First-principles data

* hydroxylated α-Al$_2$O$_3$(0001) (15.3 bridging OH/nm²), band of the twist of CH2 bonded to C and Si (mixed with the rock of CH3 bonded to C; one mode per cell) at the reacting site after the step O-H* + Si(nPr)Cl3 → O-Si(nPr)Cl2* + HCl, 1.4 nm² cell: GGA-PBEsol (remark: not checked against measurements; the product may have lower forms) infrared intensity (per cell, field normal to the surface) 32 km/mol
* β-Si$_3$N$_4$(0001) (6.0 NH$_2$/nm², 6.0 NH/nm²), Si atom (in H8NSi3; bonded to 3 H and N; one of 2 alike) of the adsorbed product of the step N-H* + SiH3(NSi2H6) → N-SiH2(NSi2H6)* + H2, coverage 0.67 per nm²: PBEsol ΔSCF on r²SCAN+rVV10 geometries (remark: not checked against measurements; the product may have lower forms) core-level Si 2p3/2 binding-energy shift (relative to Si bonded to 3 H and N in gaseous SiH3(NSi2H6)) -1.52 eV